DFT results

| Compound | Symmetry | Case | Theory | Remark | Result |
|---|---|---|---|---|---|
| Hf2MnFeIr2Al2 | P-4m2 | - | rVV10 | - | B_0 192 GPa |
| intermetallic Ti6Fe7 | R-3m | - | MACE-MPA-0 (machine-learned potential) | - | mean atomic volume 13.5 Å³ per atom |
| Sr2GaP2O8F2 | P21/c | ε_biax = +1.5% in the (001) plane | PBEsol | without LO-TO splitting | top zone-centre optical mode 1038 cm⁻¹ |
| intermetallic Pu4YCo3 | I4/mcm | - | r2SCAN | doubtful | ΔH_f -0.04 eV/atom |